Calculated properties

formula & symmetry & system & functional & remark & result \\
\hline
hydroxylated α-Al₂O₃(0001) surface (15.3 bridging OH nm⁻²) & - & reaction Co(CO)3(NO) → Co(CO)2(NO)* + CO (neutral ligand's displacement), 1.37 nm² slab cell & r²SCAN+rVV10 & not checked against measurements & E_a from the adsorbed state 1.43 eV; apparent barrier referenced to separated reactants 0.92 eV; reverse activation barrier measured from the adsorbed final state 0.66 eV; overall activation energy, largest rise from any state to a later one, with desorption included 1.43 eV \\
a-Ga-Zn-O (cation ratio Ga:Zn = 2:1) & - & Ga atom (bonded to 5 O; 3.17 Å from the defect) at interstitial H (charge -1; as H on metal; nearest metals Ga at 1.5 Å, Zn at 2.2 Å, Ga at 2.7 Å, Ga at 3.2 Å and Zn at 3.7 Å) & DFT (r2SCAN) & such values missed their lab check; a learned potential made the glass; usually not the lowest form at this charge & C_Q(⁷¹Ga) -14.5 MHz; EFG asymmetry parameter η 0.82 \\
gaseous Ta(NtBu)H3 & - & name: (tert-butylimido)trihydridotantalum & binary-encounter-Bethe (BEB) theory on G0W0 levels//ωB97X-D3(BJ) & not checked against measurements & maximum total EI cross section 20.4 Å²; electron energy at the ionization cross section maximum 70 eV \\
atomic Ru adsorbed on Ru/Si-terminated CsCl-type RuSi(110) precovered with 14.4 Ru per nm² & - & simulation cell of 0.97 nm² in the surface plane & rev-vdW-DF2 & the surface itself rearranges; the program warned about an electronic state & shortest Ru_ads–Ru_surf distance 2.49 Å; minimum bond length from adsorbed-species ruthenium to surface silicon 2.87 Å \\
gaseous TeMe(OtBu) & - & name: (tert-butoxo)(methyl)tellurium & r²SCAN-D4//ωB97X-D3(BJ) & not checked against measurements & vertical ionization energy 7.60 eV; adiabatic ionization energy 7.27 eV; adiabatic electron affinity 0.74 eV; vertical detachment energy (VDE) of the anion 1.66 eV \\
reaction Ir(C2H4)2(acac)* → Ir(C2H4)2* + acac* on Ir(211) precovered with 6.6 CH3 per nm² & - & 1.82 nm² cell, acac: acetylacetonate & RPBE//rev-vdW-DF2 & the barrier may be far too high, as the path may not begin at the reactant's lowest pose; DFT didn't follow the whole path; the reactant is unbound in this method, so this means little & transition-state energy relative to the adsorbed reactant 3.60 eV \\
a free-standing (100) film of 6 cation layers cut from polar orthorhombic (Pca21) HfO2 & - & polar axis c, 1×2 cell, bare, doped with 1 Ba for Hf and 1 O vacancy per 51 Å² cell, dopants in the outermost cation layer & LDA on r²SCAN+rVV10 geometries & the same calculation in r2SCAN+rVV10 missed its lab check; the doped film is only metastable & Ba segregation energy, middle-of-film reference, negative if energetically favored -2.985 eV per Ba \\
TiSi₂ & Cmcm, #63 & Wᵢ & DFT (r2SCAN) & not checked against measurements & heat of solution of W from bulk tungsten 4.35 eV \\
a-In–Ga–Zn–O with cation ratio In:Ga:Zn = 4:2:3 & - & O atom (neighbours In at 2.08 Å (which has 5 O), Zn at 2.17 Å (4 O), In at 2.17 Å (5 O), In at 2.23 Å (6 O); 2.51 Å from the defect) at an O vacancy (charge 0; the missing O was bonded to 1 In, 1 Ga and 2 Zn; nearest metals Ga at 1.5 Å, Zn at 1.7 Å, Zn at 2.1 Å, In at 2.4 Å and Zn at 3.4 Å) & LAK with a full core hole on r²SCAN geometries & such values missed their lab check; a learned potential made the glass & O K-edge XANES onset shift (same atom, with defect minus without) -0.34 eV; O K-edge XAS centroid shift vs. the same atom in the defect-free structure -0.12 eV \\
Mo diffusion along the Σ9 (221)[1-10] symmetric tilt grain boundary in fcc Rh & - & - & DFT (r2SCAN) & this method missed its lab check & energy of substitutional Mo relative to the lowest-energy Mo configuration there 0.00 eV; E(Mo_Rh + V_Rh pair) − E(most stable Mo state there) 1.47 eV; E(Mo interstitial or interstitialcy) − E(most stable Mo state there) 2.06 eV \\
gas-phase dissociation MnCp(C2H4)(CO)2⁺ → MnCp(CO)2⁺ + C2H4 & - & - & ωB97M-V//ωB97X-D3(BJ) & not checked against measurements; the double hybrid and the other functionals disagree; a ground state's spin is unsure & ΔE_diss(0 K) 0.96 eV \\
gas-phase conversion of Hf(CH₃O)₄ to Hf(CH₃O)₃(PH₂) via protonolysis by PH₃ with release of CH₃OH & - & - & transition-state theory with Eckart tunneling on ωB97M-V//ωB97X-D3(BJ) & this method missed its lab check on rates & log10 of the fraction of collisions leading to reaction at 100 °C (high-pressure limit) -18.8; log10 of the fraction of collisions leading to reaction at 200 °C (high-pressure limit) -15.6; log10 of the fraction of collisions leading to reaction at 300 °C (high-pressure limit) -13.4; log10 of the fraction of collisions leading to reaction at 400 °C (high-pressure limit) -11.8 \\
cubic BN & - & Sc_B & DD-RSH-CAM & - & zero-phonon line for electron capture in charge state +1 6.33 eV; reorganization energy for electron capture by the q = +1 defect 0.73 eV; mean phonon energy ħω for electron capture at q = +1 123 meV; Huang–Rhys factor S (lower bound, electron capture, q = +1) 5.9; classical barrier height E_b for radiationless electron capture at defect charge +1 10.74 eV; luminescence peak if a centre of charge +1 captures an electron radiatively 5.60 eV \\
polar Pca2₁ HfO₂ with cation-site fractions of 6.25% Ca and 12.5% Ta & - & zero external stress, one special quasi-random Hf₂₆Ta₄Ca₂O₆₄ cell, domain-wall-free switching with interchange of the spacer and polar layers & HSE06 on r²SCAN+rVV10 geometries & - & theoretical E_gap (at the transition state) 5.5 eV \\
Si & Fd3̄m, #227 & undissociated screw dislocation with interstitial V at its core,, Burgers vector 1/2⟨110⟩, line along ⟨110⟩, core structure: glide set, reconstructed with a double period, one defect per 15.4 Å of line & DFT (r2SCAN) & this method missed its lab check; the clean core has a lower form, which was corrected for & E_b to the dislocation (q = +1, E_b > 0 attractive) 0.41 eV; E_b to the dislocation (q = 0, E_b > 0 attractive) 0.69 eV \\
gas-phase dissociative ionization e⁻ + Mg(NHMe)(NEtMe) → Mg(NHMe)⁺ + NEtMe + 2 e⁻ & - & - & B2GP-PLYP-D3(BJ)//ωB97X-D3(BJ) & not checked against measurements & thermodynamic threshold energy at 0 K 9.95 eV \\
the reaction AlH(CH3)2* → AlH(CH3)* + CH3* on Al-terminated NiAl(100) & - & - & r²SCAN+rVV10//rev-vdW-DF2 & the same calculation in rev-vdW-DF2 missed its lab check; the saddle has no imaginary mode on a rigid slab & transition-state energy relative to the adsorbed reactant 0.02 eV; energy of the activated complex relative to the reactant in the gas phase -2.42 eV \\
bare Ru(0001) & - & band of the antisymmetric deformation of CH3 bonded to Si (mixed with the umbrella of CH3 bonded to N; the higher in wavenumber of 2 such; 3 modes per cell) at the reacting site after the step SiMe3* → SiMe2* + Me* (earlier: SiMe3(NMe2) dissociates at its bond to NMe2), 1.0 nm² cell & rev-vdW-DF2 & not checked against measurements; the product may have lower forms & infrared intensity I_⊥ (per cell, field perpendicular to the surface plane) 0.5 km/mol \\
F at the (530)[001] Σ17 symmetric tilt GB in bcc W & - & 0.88 nm² per solute atom & DFT (r2SCAN) & this method missed its lab check & energy change on moving the solute from a substitutional site in bulk W to the most stable segregation site -3.10 eV \\
boron in-diffusion at Nb(110) & - & boron coverage 1.6 nm⁻², from the most favorable site on the surface to the most favorable one at most 2.15 Å beneath it & r²SCAN+rVV10 + harmonic transition-state theory on rescaled rev-vdW-DF2 geometries and vibrations & not checked against measurements & log10 of the rate coefficient in 1/s at 200 °C 6.0; log10 of the rate coefficient in 1/s at 300 °C 7.2; log10 of the rate coefficient in 1/s at 400 °C 8.0 \\
the reaction CoCp(CO)* → Co(CO)* + (Cp)* on Co/Si-terminated CoSi2(110) & - & - & harmonic transition-state theory on optB88-vdW//rev-vdW-DF2 & the same calculation in rev-vdW-DF2 missed its lab check on barriers; the path may rise further; only an estimate, as no saddle converged & log10(k_f/s⁻¹) at 200 °C -3.0; log10(k_f/s⁻¹) at 300 °C -0.1; log10(k_f/s⁻¹) at 400 °C 1.9; 300 °C reverse rate constant per site at unit coverages, log10(k/s⁻¹) -5.0 \\
a free-standing (-111) film of 6 cation layers cut from monoclinic (P21/c) ZrO2 & - & 2×1 cell, bare, doped with 1 Si for Zr per 89 Å² cell, dopants in the outermost cation layer & r²SCAN+rVV10 & not checked against measurements & ΔE_sol (reactant α-cristobalite, product m-ZrO₂) 0.861 eV per Si; vacuum-level step change ΔΔE_vac (doped minus undoped, dopant side minus opposite side) 0.39 eV \\
gas-phase ion-pair formation e⁻ + Ru(vtms)(CO)4 → Ru(vtms)(CO)3⁻ (rearranged) + CO⁺ + e⁻ & - & vtms: vinyltrimethylsilane & r²SCAN-D4//ωB97X-D3(BJ) & not checked against measurements & thermodynamic threshold energy at 0 K 13.34 eV \\
rutile GeO₂ & - & Va_O-Va_O pair, charge +1, spin 1/2, about C2h symmetry, nucleus: Ge with 4 O at 1.86 to 1.97 Å, with the most spin, mean of 2 alike & r²SCAN on HSE06 geometries & - & nuclear quadrupole coupling constant C_Q of ⁷³Ge 54.7 MHz; integrated spin magnetization in the atom's Voronoi volume 0.258 electrons \\